DFT results

According to a search for surface states (r2SCAN), Zn2InPN4 (space group I-4) (remark: may differ on a face or cut of like energy) has a calculated band gap narrowing due to unoccupied surface states of 0.24 eV, a calculated energy by which filled surface states extend into the bandgap of 0.74 eV and a calculated total in-gap energy width of surface states of 0.98 eV.